{"formula": "one N atom replacing one O atom in amorphous In-Ga-Zn oxide (In:Ga:Zn atomic ratio 5:1:6)", "case": "original site bonds O–Ga 1.82 Å, O–Zn 1.85 Å, O–In 2.06 Å, EF = E_CBM, chemical potentials from ½N₂ and ½O₂", "xc": "HSE06", "remark": "a learned potential made the glass; not checked against measurements, and a related check on crystals missed; one site in one model", "formation energy in charge state +1 [eV]": 4.82, "formation energy in charge state -1 [eV]": 3.92}
{"formula": "interstitial F in non-crystalline In-Zn oxide of metal ratio In:Zn = 1:2", "case": "fluoride site at q = -1, F–In bond lengths 2.19 and 2.34 Å, Fermi level at the CBM, referenced to ½F₂", "xc": "DD-PBE0", "remark": "a learned potential made the glass; not checked against measurements; one site in one model", "formation energy in charge state -1 [eV]": -3.60}